Formula  Symmetry  Case  Theory  Remark  Result  lab value
AuAg₄  I4/m, no. 87  -  PET-OMat-S (machine-learned potential)  -  volume 17.8 Å³/atom  -
Cd2Zn2S3Se  R3m  -  DFT-r2SCAN  -  volume 23.2 Å³/atom  -
LaGa₂Al₄  Cmmm, no. 65  -  r2SCAN+SOC  -  volume 19.2 Å³/atom  -
rutile tin(IV) oxide  P4₂/mnm, no. 136  -1.5% axial strain in the [110] direction  DFT-r2SCAN  -  theoretical band gap 1.82 eV  SnO2 (P42/mnm): band gap 3.6 eV (n-type)
SrCa3S4  P4/mmm  -  mBEEF  -  volume 24.9 Å³/atom  -
AgNCO  Cmcm  -  r2SCAN+D3(BJ)  without LO-TO splitting  top optical phonon 2219 cm-1  -
SrMgAuGe₂  I4̄m2, no. 119  -  HSE12+SOC  -  density of states within about 0.4 eV of the Fermi level 0.191 states/eV per atom  -
MnCu  P4/mmm, no. 123  -  LAK  -  density of states within about 0.4 eV of the Fermi level 0.354 states/eV per atom; largest spin moment on one atom 3.892 μB  -
CsRbO2  C2221  -  r2SCAN+D3(BJ)-ATM  -  hole mass (harmonic mean over directions) 4.364 m_e; highest zone-centre vibration of the computed cell 829.0 cm⁻¹; energy of mixing from CsO and RbO in the Cmce structure 6.704 meV/atom  -
MgCd2SSe2  P3m1  -  M11  -  theoretical band gap 5.77 eV  -
AgAlSiSe₄  I4̄, no. 82  -  PET-MAD-S 1.6+D3(BJ) (machine-learned potential)  -  volume 24.1 Å³/atom  -
SrAg₂Y  Fm3̄m, no. 225  fixed SrMg₂Y cell  rMS-RPBEl  -  density of states within about 0.2 eV of the Fermi level 0.932 states/eV per atom; mean Fermi velocity 4.849 10⁵ m/s  -